With r²SCAN+rVV10, we obtain for the (0001) surface plane of hexagonal Hf$_{2}$S (dihafnium sulfide) [P6$_{3}$/mmc] (another cut of the same face) a surface energy γ of 2.3 J m⁻².
Calculations on the hexagonal Al$_{3}$RuNi$_{2}$Sm$_{3}$(10$\bar{1}$0) surface [P$\bar{6}$2m] (treated as non-magnetic) with r2SCAN yield a surface energy γ of 1.4 J m⁻².
Calculations on the rock-salt thorium nitride(3 1 1) surface [Fm$\bar{3}$m] with PBE yield a surface energy γ of 1.4 J m⁻².
With r2SCAN, we obtain for the tetragonal ZnPt$_{5}$P(1 1 3) surface [P4/mmm] a surface energy γ of 1.6 J m⁻².
With r²SCAN+rVV10, we obtain for the tetragonal RhLaSi(0 0 1) surface [P4/nmm] a surface energy γ of 0.6 J m⁻².
Calculations on the tetragonal Al$_{2}$SrSi$_{2}$(0 0 1) surface [I4/mmm] (another cut of the same face) with r2SCAN yield a surface energy γ of 1.0 J m⁻².
With r²SCAN+rVV10, we obtain for the (1 0 $\bar{1}$) surface plane of monoclinic BaUO$_{4}$ (barium monouranate) [P2$_{1}$/c] a surface energy γ of 0.9 J m⁻².
With r2SCAN, we obtain for the orthorhombic IrLaSi$_{2}$(1 0 0) surface [Cmcm] a surface energy γ of 1.6 J m⁻².
With PBE, we obtain for the cubic Th$_{4}$CN$_{3}$(1 0 0) surface [Pm$\bar{3}$m] a surface energy γ of 1.1 J m⁻².
With r2SCAN, we obtain for the monoclinic NbTaCsS$_{4}$(0 1 0) surface [Pm] (another cut of the same face) a surface energy γ of 0.6 J m⁻².
With r²SCAN+rVV10, we obtain for the orthorhombic PtGeP(0 0 1) surface [Pbca] a surface energy γ of 1.3 J m⁻².
With PBE, we obtain for the orthorhombic RhBa$_{2}$(1 1 0) surface [Cmcm] a surface energy γ of 0.3 J m⁻².
Calculations on the orthorhombic RhZrGe(1 0 0) surface [Pnma] with r²SCAN+rVV10 yield a surface energy γ of 2.5 J m⁻².
Calculations on the hexagonal RuB$_{2}$S$_{3}$(11$\bar{2}$1) surface [P6$_{3}$22] with r2SCAN yield a surface energy γ of 0.8 J m⁻².
With r²SCAN+rVV10, we obtain for the orthorhombic InBa$_{2}$SbSe$_{5}$(0 2 1) surface [Cmc2$_{1}$] (remark: may be polar) a surface energy γ of 0.6 J m⁻².
With r²SCAN+rVV10, we obtain for the (0001) surface of CsThAu4 [P6/mmm] a surface energy γ of 0.5 J m⁻².
Calculations on the (100) surface of RbSrPd4 [F-43m] with r2SCAN yield a surface energy γ of 0.9 J m⁻².
Calculations on the tetragonal Li$_{3}$Te$_{2}$(2 0 1) surface [P4/nmm] with r2SCAN yield a surface energy γ of 0.2 J m⁻².
With PBE, we obtain for the cubic AuSr(1 1 0) surface [Pm$\bar{3}$m] a surface energy γ of 0.5 J m⁻².
Calculations on the tetragonal Ir$_{2}$BaSi$_{2}$(0 0 1) surface [I4/mmm] (another cut of the same face) with PBE yield a surface energy γ of 0.9 J m⁻².
With r²SCAN+rVV10, we obtain for the tetragonal BiZrH(0 0 1) surface [P4/nmm] a surface energy γ of 0.3 J m⁻².
With PBE, we obtain for the cubic Ni$_{2}$ScY(2 1 1) surface [Fm$\bar{3}$m] (treated as non-magnetic) a surface energy γ of 1.3 J m⁻².
With r2SCAN, we obtain for the B2 CdAu(1 1 1) surface a surface energy γ of 0.8 J m⁻².
Calculations on the cubic PbPd$_{3}$(1 1 0) surface [Pm$\bar{3}$m] with r2SCAN yield a surface energy γ of 1.3 J m⁻².